DFT results

amorphous SiO2 with 4.1×10¹⁴ OH/cm², MoO2Br2 adsorbed on a full inhibitor layer of (dimethylamino)trimethylsilane (bound by SiMe3(NMe2) + H* → SiC3H9* + C2H7N; 2.8 per nm²), less one molecule per cell,, A = 1.45 nm² per cell; rev-vdW-DF2//r²SCAN+rVV10 (remark: not checked against measurements; one patch of a glass that a learned potential made; the slab has a lower form); molecular adsorption energy, E(surface + molecule) − E(surface) − E(molecule): -0.47 eV
added Ga atom in a-SiCN:H (H content 21 at.%), charge state +1, EF at midgap, averaged over the lowest-energy site of each cell; DD-PBE0 on r²SCAN geometries (remark: not checked against measurements; the glass is a bond-switching model; the guest binds to a flaw of the glass in some cells; the glass settled further in some cells); E_sol (ref. free Ga atom): -2.62 eV